Simulation summary

r2SCAN gives Mg in an interstitial position (Mg_i) in C2Zr3 [R-3m] an E_b of one added Mg atom of -2.75 eV, an intercalation voltage for one added Mg atom of -1.38 V, a relaxation volume of one Mg interstitial of 19.8 Å3 and a change in the cell's net magnetic moment due to a single magnesium interstitial of 0.00 Bohr magnetons.
r2SCAN gives Mg in an interstitial position (Mg_i) in AgIn8La2 [P4/mmm] an E_b of one added Mg atom of 0.22 eV, an intercalation voltage for one added Mg atom of 0.11 V, a relaxation volume of one Mg interstitial of 18.7 Å3 and a change in the cell's net magnetic moment due to a single magnesium interstitial of 0.00 Bohr magnetons.
r2SCAN gives Mg in an interstitial position (Mg_i) in orthorhombic beryllium silicon nitride (remark: with one Be atom pushed out of its site) an E_b of one added Mg atom of -6.33 eV, an intercalation voltage for one added Mg atom of -3.16 V and a relaxation volume of one Mg interstitial of 15.4 Å3.
r2SCAN predicts that Mg in an interstitial position (Mg_i) in Ca4CuPd3 [Pmm2] (remark: with one Pd atom pushed out of its site, with the framework broken) has an E_b of one added Mg atom of -0.67 eV.
r2SCAN gives Mg in an interstitial position (Mg_i) in AlFe5Si4 [P4/mmm] (remark: with one Si atom pushed out of its site, with the framework broken) an E_b of one added Mg atom of -7.32 eV.
r2SCAN+rVV10 predicts that interstitial Mg in In8As7P [F-43m] has an E_b of one added Mg atom of -1.53 eV, an intercalation voltage for one added Mg atom of -0.77 V, a relaxation volume of one Mg interstitial of 32.5 Å3 and a change in the cell's net magnetic moment due to a single magnesium interstitial of 0.00 Bohr magnetons.
r2SCAN predicts that Mg in an interstitial position (Mg_i) in weberite-type La3O7Ta (remark: for that concentration alone) has an E_b of one added Mg atom of -1.27 eV.
r2SCAN predicts that Mg in an interstitial position (Mg_i) in AlC3Mo2Nb2 [P63/mmc] (remark: for that concentration alone, with the framework broken) has an E_b of one added Mg atom of -0.94 eV.
r2SCAN gives Mg in an interstitial position (Mg_i) in PtSi64 [R-3m] (remark: with the framework broken) an E_b of one added Mg atom of -1.57 eV.
r2SCAN gives Mg in an interstitial position (Mg_i) in Co4GeNi15 [P4/mmm] (remark: with one Co atom pushed out of its site, with the framework broken) an E_b of one added Mg atom of -3.38 eV.
r2SCAN gives Mg in an interstitial position (Mg_i) in Al2Pd5Si [Pbam] (remark: with one Al atom pushed out of its site, with the framework broken) an E_b of one added Mg atom of -1.32 eV.
r2SCAN gives Mg in an interstitial position (Mg_i) in CrB-type zirconium monosilicide an E_b of one added Mg atom of -5.94 eV, an intercalation voltage for one added Mg atom of -2.97 V, a relaxation volume of one Mg interstitial of 21.3 Å3 and a change in the cell's net magnetic moment due to a single magnesium interstitial of 0.00 Bohr magnetons.
r2SCAN gives Mg in an interstitial position (Mg_i) in ordered Sc0.25Al0.75N [Cm] (remark: with the framework broken) an E_b of one added Mg atom of -5.19 eV.
r2SCAN gives Mg in an interstitial position (Mg_i) in n = 3 Ruddlesden–Popper O10Sr4Ti3 (remark: may include the filling of a band) an E_b of one added Mg atom of -2.19 eV and an intercalation voltage for one added Mg atom of -1.09 V.
r2SCAN predicts that Mg in an interstitial position (Mg_i) in S7Sc5 [C2/m] (remark: sensitive to the k-mesh) has an E_b of one added Mg atom of -1.19 eV and an intercalation voltage for one added Mg atom of -0.59 V.
r2SCAN gives Mg in an interstitial position (Mg_i) in HfN5Sc4 [Immm] an E_b of one added Mg atom of -7.01 eV, an intercalation voltage for one added Mg atom of -3.51 V, a relaxation volume of one Mg interstitial of 16.0 Å3 and a change in the cell's net magnetic moment due to a single magnesium interstitial of 0.00 Bohr magnetons.